## dimerized Si(100) (2×1) with a monolayer of H, one on each dimer atom, O atom (in CO2; bonded to C, and to Si of the surface) of reacted CO2 (inserted into a surface Si-Si bond), areal coverage of 0.85 per square nanometer
PBEsol ΔSCF on r2SCAN+rVV10 geometries results
remark: not checked against measurements; other products may be lower
O 1s binding energy shift relative to O bonded to C in gas-phase CO₂: -4.60 eV

## adsorption layer of CHC on the molybdenum/nitrogen-terminated (001) facet of beta-phase Mo₂N, simulation cell of 1.08 nm² in the surface plane
RPBE//rev-vdW-DF2 results
remark: not checked against measurements; the surface itself rearranges; a forced packing, past saturation
mean energy of formation per adsorbate from CH₄(g) and H₂(g) at 13.0 per nm²: 4.60 eV

## the gas-phase reaction Si(CH3)3(OCH3) + Si(OH)(CH3)(OSiH3)2 → Si(CH3)(OSiH3)2(OSi(CH3)3) + CH3OH, second reactant: a molecular model of a silanol beside a methyl; surface modeled: a low-k organosilicate
PBE0-D3(BJ)//ωB97X-D3(BJ) results
remark: not checked against measurements
enthalpy change of the reaction at 298 K: -28.2 kJ/mol

## two-atom system of uncharged Cr and Ge in free space, energies in the center-of-mass system, collision at zero impact parameter, lowest state found
scalar-relativistic Hartree-Fock results
remark: not checked against measurements
distance of closest approach r0 at E = 1 eV: 2.052 Å
distance of closest approach r0 at E = 3 eV: 1.861 Å
distance of closest approach r0 at E = 10 eV: 1.565 Å
distance of closest approach r0 at E = 30 eV: 1.292 Å
distance of closest approach r0 at E = 100 eV: 1.018 Å
distance of closest approach r0 at E = 300 eV: 0.767 Å